Computed values

[HSE06 hybrid DFT] c-silicon, Sn–vacancy pair, charge 0, spin 1, about D3d symmetry, nucleus: Si with 4 Si at 2.35 to 2.36 Å, 3.89 Å from the atom with the most spin, mean of 12 alike (remark: the ground state is unsure): Voronoi spin population of the atom = 0.019 electrons, atomic s spin population ρs (PAW sphere) = 0.001 electrons, l = 1 component of the spin population in the atom's PAW sphere = 0.008 electrons, Nd↑ − Nd↓ in the atom's PAW sphere = 0.001 electrons